non-crystalline InGaZnO4 formed by cooling at 3 kelvin per picosecond, O atom (bonded to 1 In, 1 Ga and 1 Zn; to 2 In, 1 Ga and 1 Zn without the defect; 3.60 Å from the defect) at an O vacancy holding two H (charge +2; as one H on metal and a hydroxyl; the missing O was bonded to 2 In, 1 Ga and 1 Zn; nearest metals Ga at 1.9 Å, Zn at 2.1 Å, In at 2.3 Å, In at 2.5 Å and Zn at 3.3 Å)
functional: HSE06 on r2SCAN geometries
remark: such values missed their lab check; a learned potential made the glass
quadrupole coupling C_Q of ¹⁷O: 4.39 MHz